Calculated properties

1. CaZnSb2 (I4/mmm): SG4 formation energy -0.51 eV/atom
2. orthorhombic Ba5SrTi4O14 (Amm2, #38), under an applied pressure of 1.5 GPa: GGA-PBEsol mean atomic volume 13.6 A^3/atom
3. K2CaI4 (I4/mmm): TPSS electron effective mass 0.66 m₀
4. monoclinic Cd8Cu (C2/m, #12): PET-OMat-S (machine-learned potential) bulk modulus B_0 41 GPa
5. C6H7NSe3 (P21/m): rVV10 (remark: doubtful) hole effective mass (harmonic mean over directions) 1.045 m₀
6. tetragonal Fe2PtNi3 (P4/mmm, #123), (001)-plane biaxial strain: -2.4%: TM net magnetization 1.23 μB/atom
7. MoCo7 (P-6m2): HSEsol electronic DOS in a window of about ±0.2 eV centered on the Fermi energy 0.398 states/eV per atom, DOS spin polarization near E_F -3.35 %, maximum site-projected spin moment 2.066 μ_B
8. rhombohedral Sn5S2SeTe2 (R-3m, #166), under an applied pressure of 2 GPa: SevenNet-0 (machine-learned potential) mean atomic volume 27.2 A^3/atom
9. monoclinic Y2FeC2 (C2/m, #12), (001)-plane biaxial strain: +3%: GGA-PBEsol net magnetization 0.15 μB/atom
10. β-Zn2V2O7: HSE06 hybrid DFT theoretical direct band gap 4.175 eV, hole effective mass (harmonic mean over directions) 1.895 m₀
11. tetragonal Fe2NiB (I-4, #82): PET-OMat-S (machine-learned potential) mean atomic volume 9.6 A^3/atom
12. monoclinic ZrVS3Se (Pm, #6): vdW-DF net magnetization 0.17 μB/atom